{"compound": "cleavage of the W–O bond by aqueous OH⁻ in the WO2(OH)-OWO2OH cluster model of WO3", "system": "no further explicit waters, etchant at 1 mol/L, hydrolysis", "method": "ωB97M-V/SMD//B3LYP-D4", "remark": "this method missed its lab check; the change with temperature is unreliable; the metal has fewer neighbors than in many solids, so may react far more easily than its film; the metal may hold too few waters; with so few waters the separated reactants lie too high, so the etchant seems too reactive; ωB97M-V's barriers on metals are below measured ones; forms with a further bridge, which can be much lower, were left out", "Δ‡G at 80 °C (greatest increase from the reactants or any preceding local minimum) [kJ/mol]": 17.3, "log10 of the Eyring rate constant per bond (s⁻¹) at 80 °C and 1 M etchant": 10.3}
{"compound": "OH-terminated amorphous Al2O3 (7.2 OH nm⁻²)", "system": "reaction O-H* + MoO2Cl2 → O-MoO2Cl* + HCl at a full inhibitor layer of 1,2,4-triazole (bound by triazole + OH* → C2H2N3* + H2O; 2.7 per nm²), lateral cell area: 1.11 nm²", "method": "r2SCAN+rVV10", "remark": "not checked against measurements; from a constrained structure, not a true saddle; one patch of a glass that a learned potential made; the slab has a lower form", "ΔE_TS (vs. separated reactants) [eV]": -0.39, "energy barrier with respect to the adsorbed state [eV]": 0.98}